{"formula": "ScAsSe2Te", "case": "sheet, on the lattice of ScSbSe2Te", "xc": "HSE06+D3(BJ)", "theoretical energy band gap [eV]": 0.59}
{"formula": "Cs2ThF6", "sg": "P-62m, No. 189", "xc": "DFT-PBEsol", "wavenumber of the lowest-lying optical phonon at the Brillouin zone centre (negative if imaginary) [1/cm]": 38.00, "average electronic part of the relative permittivity": 2.568, "direction-averaged n(0)": 1.603, "n_e − n_o": 0.027, "experiment": "Cs2ThF6 (phase not stated): refractive index = 1.506 (at 589 nm, greatest principal value)"}